Crystal; Symmetry; Case; Theory; Remark; Result
tetragonal K2CdO2; I4/mmm; -; PBEsol; -; energy of formation -1.1 eV/atom
tetragonal SrHg2Sn2; I4/mmm; -; OFR2; -; density of states within about 0.2 eV of the Fermi level 0.273 states/eV per atom
trigonal Cu3Ir4Sn2; P-3m1; on the lattice of Cu3Ir4Ge2; HISS; -; calculated band gap 0.0 eV
BeCu2Br4; I-42m; -; LDA; -; energy of formation -0.8 eV/atom
Hf2N2S; Immm; -; HSE06; -; "lattice constant a 3.490 Å; lattice constant b 4.109 Å; lattice constant c 11.42 Å; density 8.458 g/cm³; mean distance to the nearest neighbour 2.217 Å"
tetragonal CuPtCd4; P4/mmm; -; PBEsol; doubtful; energy of mixing from PtCd2 and CuCd2 in the Fm-3m structure 4.311 meV/atom
tetragonal TiIn3; I4/mmm; -; r²SCAN+rVV10; -; energy of formation -0.2 eV/atom
trigonal ZrSi2O6; P-31m; -; PET-OMAD-S (machine-learned potential); -; bulk modulus 248 GPa
monoclinic Mg6Hf2ZrIn3; C2/m; at 6 GPa; PBEsol; -; density of states within about 0.4 eV of the Fermi level 0.423 states/eV per atom
Au2CaSnSe2Te2; C2; -; rev-vdW-DF2; doubtful: it relaxed to a cell whose proportions differ from the given one's by over 8%; energy of formation -0.5 eV/atom
3R-niobium diselenide; R3m; +0.5% biaxial strain in the (0001) plane; r²SCAN+D3(BJ); -; "density of states within about 0.2 eV of the Fermi level 0.937 states/eV per atom; mean Fermi velocity 2.312 10⁵ m/s; energy relative to the unstrained cell 0.779 meV/atom; mean in-plane stress, positive in tension 0.991 GPa"
hexagonal NbRu3; P63/mmc; -; r2SCAN; -; energy of formation -0.1 eV/atom